At the r2SCAN+rVV10 level, InTa3 (space group P4/mmm, no. 123) shows an atomic volume of 19 Å³ per atom.